Simulation summary

| compound | symmetry | system | experiment | theory | remark | highest phonon wavenumber at q = 0 (without LO–TO splitting) [cm-1] |
|---|---|---|---|---|---|---|
| half-Heusler LiMgP | - | uniaxial strain ∥ [110]: +1% | - | DFT (PBEsol) | without LO-TO splitting | 348 |
| cubic RuCoAl₂ | Fm3̄m, cubic | - | - | r2SCAN meta-GGA | without LO-TO splitting | 361 |
| beta-GaS | - | - | highest zone-centre phonon 360.7 cm⁻¹ (β, 293 K, A1g, Raman-active modes, Raman scattering) | PBE+D3(BJ) | without LO-TO splitting | 369 |
| GaAlN2 | P-6m2 | - | - | DFT (PBEsol) | without LO-TO splitting | 671 |
| monoclinic Cd₃Te₃O₁₀ | P2₁, monoclinic | - | - | MACE-MPA-0+D3(BJ) (machine-learned potential) | without LO-TO splitting | 739 |
| hexagonal ordered W₀.₅Mo₀.₅S₂ | P6̄m2, hexagonal | biaxial ε∥ = +1.2%, (0001) plane | - | PBE+D3(BJ) | without LO-TO splitting | 462 |
| monoclinic CoPd₃Ge₂Si₂ | Pm, monoclinic | - | - | MACE-MPA-0 (machine-learned potential) | without LO-TO splitting | 303 |
| orthorhombic RbTaO₃ | Amm2, orthorhombic | - | - | SevenNet-l3i5 (machine-learned potential) | without LO-TO splitting | 543 |
| InBNP | P3m1 | - | - | PET-OMAD-S+D3(BJ) (machine-learned potential) | without LO-TO splitting | 808 |
| rhombohedral ordered Sr₀.₅Ca₀.₅O | R3̄m, rhombohedral | pressure: 6 GPa | - | r2SCAN meta-GGA | without LO-TO splitting | 485 |
| rhombohedral Ba₂BiSbO₆ | - | biaxial ε∥ = +1.6%, (101̄0) plane | - | DFT (PBEsol) | without LO-TO splitting | 644 |
| CdZn6Se3Te4 | R3m | - | - | PET-MAD-S 1.6 (machine-learned potential) | without LO-TO splitting | 229 |
| tetragonal Bi₂VAsO₈ | I4̄, tetragonal | - | - | PET-OMat-S (machine-learned potential) | without LO-TO splitting | 774 |
| cubic double perovskite Cs₂AgInBr₆ | - | pressure: 6 GPa | - | PET-MAD-S 1.6 (machine-learned potential) | without LO-TO splitting | 232 |
| NaLaTi2O6 | Pmm2 | - | - | MACE-MPA-0 (machine-learned potential) | without LO-TO splitting | 782 |
| cubic ordered BeSe₀.₇₅S₀.₂₅ | P4̄3m, cubic | (111)-plane biaxial strain: -3%, cell clamped out of plane | - | PET-OMat-S (machine-learned potential) | without LO-TO splitting | 647 |